Calculated properties

the reaction CH3CH* → CH2CH* + H* on Si-terminated TiSi(210) (axes b < c < a) by r²SCAN+rVV10//rev-vdW-DF2 (remark: not checked against measurements) => ΔE_rxn (species adsorbed separately) 0.44 eV
amorphous InGaZnO4 of low density (4.75 g/cm³), Zn atom (with a share of the trapped electrons; neighbours O at 1.93, 1.94 and 2.03 Å; nearest metal In at 2.64 Å; 1.99 Å from the defect) at an O vacancy holding one H (charge -1; as H on metal; the missing O was bonded to 1 In, 1 Ga and 1 Zn; nearest metals In at 2.0 Å, Zn at 2.0 Å, Ga at 2.0 Å, Ga at 3.0 Å and Zn at 3.7 Å) by HSE06 on r²SCAN geometries (remark: such values missed their lab check; a learned potential made the glass; it may ionize in a larger cell; metals trap two of the electrons, and in HSE06 such forms are almost never as stable as charge +1) => zinc-67 quadrupolar coupling C_Q -12.1 MHz, electric field gradient asymmetry parameter 0.10
the first intermediate in the aqueous oxidation of the Si-Si bond of SiH2(OH)-Si(GeH3)3 (a cluster model of SiGe) by H2O2, 3 further explicit waters, etchant at 1 mol/L, multistep oxidation; at this point: adduct by ωB97M-V/SMD//B3LYP-D4 => Wiberg index of the scissile Si–Si bond to the leaving group 0.85, q_IAO(central Si) 0.97 e, IAO charge q(Si) of the leaving atom -0.10 e
clean (0001) surface of the α polymorph of Al2O3, reaction MoCl5 → MoCl4* + Cl* (dissociative adsorption), in-plane supercell area 1.37 nm² by RPBE//r²SCAN+rVV10 (remark: r2SCAN+rVV10 missed its lab check on barriers; a lower path may exist; the saddle covers only part of the step) => E_a (relative to the path's starting point) 0.25 eV, ΔE‡ measured from the infinitely separated reactants -1.64 eV
gas-phase dissociation HfCl4(NMe3)⁺ (in loosely held pieces) → HfCl4 + NMe3⁺ by ωB97M-V//ωB97X-D3(BJ) (remark: not checked against measurements) => 0 K dissociation energy 0.30 eV
gaseous PMe3, name: trimethylphosphine by ωB97M-V without VV10//ωB97X-D3(BJ) (remark: not checked against measurements) => mean static electronic polarisability 10.2 Å³
free-standing (110) slab of nonpolar orthorhombic (Pbcn) HfO2 with 4 cation layers, pristine surface, indexed using lattice parameters 4.9, 5.7 and 5.2 Å by r²SCAN+rVV10 (remark: not checked against measurements) => effective coordination number (ECN) in cation layer 1 from the surface, top and bottom averaged 5.3, effective coordination number (ECN) in cation layer 2 from the surface, top and bottom averaged 5.9
the reaction BHOH* → BH* + OH* on Mo(321) by RPBE//rev-vdW-DF2 => activation energy from the adsorbed reactant 0.45 eV
bare W(110) surface, C atom (in CH3Al; bonded to 3 H and Al) of reacted AlMe3 (split into CH3Al (on W) and 2 × CH3 (on W)), surface coverage 0.88 nm⁻² by RPBE ΔSCF on r²SCAN+rVV10 geometries (remark: not checked against measurements; other products may be lower) => C 1s binding energy shift relative to C bonded to 3 H and Al in gas-phase trimethylaluminum, with the work function of the adsorbate-free surface added -1.23 eV
wurtzite-type AlN with lutetium substituted on 8.33% of the cation sites, (0001) film, in-plane biaxial strain 0%, a single quasi-random Al44Lu4N48 configuration by r²SCAN+rVV10 (remark: not checked against measurements) => static dielectric constant in the c-plane, strain-clamped 8.18, low-frequency dielectric constant for E ∥ c, clamped cell 9.93
amorphous Ga-Zn oxide (Ga:Zn = 1:5), Zn atom (with a share of the trapped electrons; neighbours O at 2.07, 2.17 and 2.21 Å; H at 1.74 Å; nearest metal Zn at 2.43 Å; 1.69 Å from the defect) at an O vacancy holding one H (charge -1; as H on metal; the missing O was bonded to 4 Zn; nearest metals Zn at 1.7 Å, Zn at 2.1 Å, Zn at 2.2 Å, Zn at 2.7 Å and Ga at 3.1 Å) by r²SCAN (remark: a learned potential made the glass; it may ionize in a larger cell; metals trap two of the electrons, and in HSE06 such forms are almost never as stable as charge +1) => additional s electron count in the atom's sphere compared with its defect-free value 0.06
gas-phase reaction TaCl4(OAc) → TaCl4 + OAc by ωB97M(2)//PBE0-D3(BJ) (remark: not checked against measurements) => BDE_298 424.6 kJ mol⁻¹
reaction SiHCl2* → SiCl2* + H* on tetragonal WSi2(112) by non-spin-polarized r²SCAN+rVV10//rev-vdW-DF2 (remark: the same calculation in rev-vdW-DF2 missed its lab check; these minima needn't be the lowest) => forward barrier height from the neighbouring reactant-side minimum to the transition state 0.581 eV, reverse barrier from the local minimum just after the transition state 0.835 eV
H elimination from adsorbed cyclo[CH2CH2CH2CHCH] to adsorbed cyclo[CH2CH2CHCHCH] plus adsorbed H on the Si-terminated Mo3Si(110) surface by harmonic transition-state theory on rev-vdW-DF2 (remark: this method missed its lab check on barriers) => log10(k_f/s⁻¹) at 200 °C 6.5, log10(k_f/s⁻¹) at 300 °C 7.7, log10(k_f/s⁻¹) at 400 °C 8.5, log10 of the reverse rate coefficient in s⁻¹ per surface site at 300 °C, for unit coverages of the reacting species 9.0, log10 of the reactive uptake coefficient per gas-surface collision at T = 300 °C -3.1
CH2CCH2(ads) on Ru(10-11) by rev-vdW-DF2 => change in zero-point energy upon adsorption -0.03 eV, Bader charge on the adsorbate (net) -0.61 e, ΔΦ upon adsorption (1 adsorbate per 0.93 nm²) -0.57 eV, highest-frequency harmonic mode of the adsorbate 2986 cm^-1
SiO2(101) surface (α-cristobalite) bearing 4.9 OH/nm² as single silanols, reaction O-AlMe2* + H2O + H2O → O-AlMe(OH)* + CH4 + H2O (co-reactant's ligand exchange; following O-H* + AlMe3 → O-AlMe2* + CH4; the grafted Al is bonded to one O and one OH of the surface), in-plane supercell area 1.63 nm² by ωB97M-V//r²SCAN+rVV10 (remark: r2SCAN+rVV10 missed its lab check on barriers) => ΔE‡ measured from the infinitely separated reactants -0.60 eV, activation energy of the reverse reaction starting from the adsorbed products 1.58 eV, effective energy barrier including the desorption step (largest climb from any state to any later state) 0.71 eV